Simulation summary

1. HfTa3Nb4 (I4/mmm): r2SCAN mean density of states in a window of roughly ±0.4 eV centred on E_F 1.415 states/eV per atom, energy relative to the P4/mmm ordering 2.749 meV atom⁻¹
2. Zr₃TaCr₈ (R3m): HSE06 mean density of states in a window of roughly ±0.4 eV centred on E_F 0.413 states/eV per atom